With DFT-HSE06, we obtain for a V_Si center in α-quartz silica (P3221) (spin-polarized, total moment 0 μB at charge state 0 and 1 μB at charge state -1, not the lowest-energy structure but a metastable one at charge state 0) (remark: may be a broken-symmetry spin state; one charge is never the lowest (negative U); other motions may carry the capture; one vibration describes it poorly; such barriers missed their lab check, and real ones can be far lower) a Marcus capture barrier (electron capture at charge 0) of 1.10 eV.